First-principles data

Nb2FeIr3 [Cmmm] / r2SCAN / longitudinal sound velocity vl (polycrystalline): 5.348 km/s / transverse wave speed cT in a polycrystalline solid: 2.894 km/s / elastic Debye temperature θD: 390.8 K
PtRh3Al4 [Im-3m] / MACE-MPA-0 (machine-learned potential) (remark: doubtful: the cell is unstable against strain in DFT) / longitudinal sound velocity vl (polycrystalline): 5.561 km/s / transverse wave speed cT in a polycrystalline solid: 2.709 km/s / elastic Debye temperature θD: 378.0 K
Gd6As2P3Te [C2/m] / r2SCAN / longitudinal sound velocity vl (polycrystalline): 4.604 km/s / transverse wave speed cT in a polycrystalline solid: 2.754 km/s / elastic Debye temperature θD: 309.2 K
La3RuPb [Pm-3m], lattice fixed to that of La3RuSn / PET-OMAD-S (machine-learned potential) / longitudinal sound velocity vl (polycrystalline): 3.114 km/s / transverse wave speed cT in a polycrystalline solid: 1.434 km/s / elastic Debye temperature θD: 152.4 K
Ti6CoPd [Pm-3] / MACE-MPA-0 (machine-learned potential) / longitudinal sound velocity vl (polycrystalline): 5.503 km/s / transverse wave speed cT in a polycrystalline solid: 2.497 km/s / elastic Debye temperature θD: 337.1 K
InGaB2P4 [C2], C2 atomic arrangement / PET-OMat-S (machine-learned potential) / longitudinal sound velocity vl (polycrystalline): 6.615 km/s / transverse wave speed cT in a polycrystalline solid: 3.799 km/s / elastic Debye temperature θD: 488.7 K
palladium silicide [Fm-3m] / PET-OMat-S (machine-learned potential) / longitudinal sound velocity vl (polycrystalline): 4.894 km/s / transverse wave speed cT in a polycrystalline solid: 2.037 km/s / elastic Debye temperature θD: 274.3 K [experiment: Pd2Si (P-62m): Debye temperature = 337 K (calorimetric, low-temperature specific heat)]
Nb6MnMg [Pm-3] / PET-OMat-S (machine-learned potential) / longitudinal sound velocity vl (polycrystalline): 5.263 km/s / transverse wave speed cT in a polycrystalline solid: 2.115 km/s / elastic Debye temperature θD: 274.5 K
Re7Fe [Fm-3m] / MACE-MPA-0 (machine-learned potential) / longitudinal sound velocity vl (polycrystalline): 4.931 km/s / transverse wave speed cT in a polycrystalline solid: 2.526 km/s / elastic Debye temperature θD: 344.2 K
TiGa12 [Im-3] / PET-OMat-S (machine-learned potential) / longitudinal sound velocity vl (polycrystalline): 3.361 km/s / transverse wave speed cT in a polycrystalline solid: 1.326 km/s / elastic Debye temperature θD: 170.6 K
TiNi2 [Fd-3m] / EAM (force field) / longitudinal sound velocity vl (polycrystalline): 5.726 km/s / transverse wave speed cT in a polycrystalline solid: 3.072 km/s / elastic Debye temperature θD: 436.0 K
Zr15Ru [Pm-3m] / PET-OMat-S (machine-learned potential) / longitudinal sound velocity vl (polycrystalline): 4.064 km/s / transverse wave speed cT in a polycrystalline solid: 1.778 km/s / elastic Debye temperature θD: 212.1 K
AgFeSnSe4 [Imma] / PBEsol / longitudinal sound velocity vl (polycrystalline): 3.962 km/s / transverse wave speed cT in a polycrystalline solid: 1.893 km/s / elastic Debye temperature θD: 226.3 K
TaFe4Hg [F-43m] / MACE-MPA-0 (machine-learned potential) / longitudinal sound velocity vl (polycrystalline): 5.133 km/s / transverse wave speed cT in a polycrystalline solid: 2.632 km/s / elastic Debye temperature θD: 366.1 K
MnCoPt2Ni2 [P2/m] / r2SCAN / longitudinal sound velocity vl (polycrystalline): 4.763 km/s / transverse wave speed cT in a polycrystalline solid: 2.480 km/s / elastic Debye temperature θD: 352.1 K
Mn2Pd3Ni3 [Pmmm] / PBEsol / longitudinal sound velocity vl (polycrystalline): 5.525 km/s / transverse wave speed cT in a polycrystalline solid: 2.983 km/s / elastic Debye temperature θD: 426.1 K